isolated neutral O–Ga diatomic system, lowest electronic state found by scalar-relativistic r2SCAN -> ε_HOMO(R = 0.4 Å) -2.96 eV, ε_HOMO(R = 0.45 Å) -2.74 eV, ε_HOMO(R = 0.5 Å) -2.54 eV, ε_HOMO(R = 0.6 Å) -2.23 eV, ε_HOMO(R = 0.7 Å) -1.67 eV, ε_HOMO(R = 0.8 Å) -1.99 eV
nitrogen incorporated in place of oxygen in an amorphous In-Zn-O network (In-to-Zn ratio of 1 to 1), at an O site originally bonded to Zn at 1.93 Å, Zn at 1.95 Å, In at 2.05 Å, Zn at 2.18 Å, Fermi level at the conduction band minimum, against ½N2 and ½O2 by DFT (r2SCAN) (remark: a learned potential made the glass; not checked against measurements, and a related check on crystals missed; a single hole may be bound too weakly; one site in one model) -> defect formation energy, q = 0 4.63 eV
a 5-layer stack of MoS2 in AbA BcB CbC BcB CaC stacking, sites lettered from the bottom, anions in capitals by r2SCAN+rVV10 -> out-of-plane distance between the interfacial atomic planes of layers 1 and 2 from the bottom 3.097 Å, out-of-plane distance between the interfacial atomic planes of layers 2 and 3 from the bottom 3.109 Å, out-of-plane distance between the interfacial atomic planes of layers 3 and 4 from the bottom 3.110 Å, out-of-plane distance between the interfacial atomic planes of layers 4 and 5 from the bottom 3.099 Å
Ti/o-ZrO2/Ti stack in short circuit ((001)-oriented Pca2_1 film, (0001)-oriented metal), 8 cation planes thick, hcp Ti strained to fit the film, abrupt single-domain model, polarization counted from cubic fluorite by PBEsol on r2SCAN+rVV10 geometries (remark: the same calculation in r2SCAN+rVV10 missed its lab check; includes any change in the interface's bonding) -> switching-induced shift of the electron injection barrier (P away from minus toward the electrode) 0.05 eV
amorphous Al2O3 with 7.2×10¹⁴ OH/cm², reaction [C2H3O2]* + WCl5 → Cl* + [C2H3O2]WCl4* at a full inhibitor layer of acetic acid (bound by AcOH + OH* → C2H3O2* + H2O; 5.4 per nm²), 1.11 nm² cell, gas at 10 Pa by transition-state theory on rev-vdW-DF2//r2SCAN+rVV10 (remark: not checked against measurements; from a constrained structure, not a true saddle; one patch of a glass that a learned potential made; other bonds change too; the product can fall back, so it assumes a further step that takes 1 s; the reference layer relaxed to a lower form; the slab has a lower form; with estimated vibrations) -> base-10 logarithm of the per-site net rate in s⁻¹ at 250 °C, assuming no competing reactions -14.3, base-10 logarithm of the per-site net rate in s⁻¹ at 400 °C, assuming no competing reactions -14.2, base-10 logarithm of the per-site net rate in s⁻¹ at 550 °C, assuming no competing reactions -14.2
calcium and molybdenum co-doped tetragonal-phase ZrO2 (P42/nmc), at 3.12% and 3.12% of cation sites, respectively, stress-free, one quasi-random Zr30CaMoO64 cell by DFT (r2SCAN) (remark: the same calculation in r2SCAN+rVV10 missed its lab check) -> relative energy with respect to the ferroelectric Pca2_1 phase 5.6 meV per formula unit
interstitial O in amorphous Ga-Zn oxide (Ga:Zn = 2:1), at a site where it rests at charge 0 as a peroxide ion, with O bonded to Ga at 1.89 Å, Zn at 2.22 Å, and O bonded to Ga at 1.86 Å, Zn at 2.05 Å by hybrid DFT (HSE06) (remark: a learned potential made the glass; not checked against measurements, and a related check on crystals missed; one site in one model) -> (0/2-) transition level above the valence band 1.64 eV
4H-SiC (P63mc), F on C's site next to interstitial F, 4H polytype, charge +1, spin 1/2, on the quasi-cubic site of C, about C1 symmetry, nucleus: Si with 1 F at 1.76 Å and 3 C at 1.83 to 1.85 Å, 3.51 Å from the atom with the most spin by DD-PBE0 on HSE06 geometries (remark: probably depends on the cell's size; the isotropic part lacks core polarization) -> Si-29 contact hyperfine constant -12.5 MHz, ²⁹Si dipolar hyperfine coupling T (A∥ = a_iso + 2T) -7.87 MHz